r2SCAN+rVV10//rev-vdW-DF2 predicts that the reaction SiBrI2* → SiBrI* + I* on Si-terminated HfSi(210) (axes b < c < a) (remark: the same calculation in rev-vdW-DF2 missed its lab check) has an activation barrier from the adsorbed reactant of 0.07 eV.
HSE06 predicts that Ag at the Hf position (Ag_Hf) in ordered Hf₀.₅Zr₀.₅O₂ (Pc) (polar orthorhombic phase, Hf and Zr in alternate (001) planes, charge -2, spin 1/2, about C1 symmetry, nucleus: Hf with 7 O at 2.05 to 2.26 Å, 3.7 Å from the atom with the most spin) (remark: hardly checked against measurements for such a metal; the isotropic part lacks core polarization) has a principal ¹⁷⁷Hf hyperfine value (smallest in size) of 1.19 MHz, a principal ¹⁷⁷Hf hyperfine value (middle in size) of 1.50 MHz and a principal ¹⁷⁷Hf hyperfine value (largest in size) of 3.72 MHz.